Simulation summary

- MnGa2WO8 [Cmmm]: r2SCAN+SOC magnetocrystalline anisotropy K 0.046 MJ/m³, MAE 0.035 meV per magnetic atom
- Mg2CoGa3 [P6_3/mmc]: r2SCAN+SOC magnetocrystalline anisotropy K 0.65 MJ/m³, MAE 0.38 meV per magnetic atom
- InVF6 [R-3]: r2SCAN+SOC magnetocrystalline anisotropy K -0.21 MJ/m³, MAE -0.14 meV per magnetic atom
- Mn(BF4)F [C2/c]: r2SCAN+SOC magnetocrystalline anisotropy K 0.0014 MJ/m³, MAE 0.0008 meV per magnetic atom
- ScFe10Si2 [Immm]: r2SCAN+SOC magnetocrystalline anisotropy K 0.057 MJ/m³, MAE 0.0058 meV per magnetic atom, μ₀H_K 0.085 T, magnetic hardness parameter κ 0.16, BH_max limit 108 kJ/m³
- Fe3Ni [P4/mmm]: r2SCAN+SOC magnetocrystalline anisotropy K -0.22 MJ/m³, MAE -0.016 meV per magnetic atom
- VNi14Rh [Amm2]: r2SCAN+SOC magnetocrystalline anisotropy K 0.15 MJ/m³, MAE 0.011 meV per magnetic atom, μ₀H_K 0.65 T, magnetic hardness parameter κ 0.75
- GdBiO4 [C2/c]: r2SCAN+SOC magnetocrystalline anisotropy K 0.047 MJ/m³, MAE 0.024 meV per magnetic atom